| Compound | Space group | Functional | Result |
|---|---|---|---|
| ordered In0.2Al0.8Sb | No. 44 | PET-OMAD-S (machine-learned potential) | frequency of the lowest Γ-point optical mode (negative values denote imaginary frequencies) 41.11 1/cm |
| InNi6Sb | No. 187 | PET-OMat-S (machine-learned potential) | enthalpy of formation -0.1 eV per atom |